Crystal & System & Theory & Remark & net GPC (Rh, 100 °C) [atoms/nm²] \\
\hline
thermal atomic layer deposition of rhodium on Rh(111) with rhodium acetylacetonate (Rh(acac)3) followed by CH3CH2I and then H2 & doses: 10 Pa for 2 s then 100 Pa for 10 s then 100 Pa for 10 s, with 5 s purges, acac: acetylacetonate & a mean-field microkinetic model on optB88-vdW//rev-vdW-DF2 (worse than guessing on published processes) & this model missed its lab check; the model has no sink for the precursor's carbon, so any that stays limits growth; no growth of Rh, with solid C favoured; that may be false, as this functional puts deposition too far uphill; not yet steady & 0.00 \\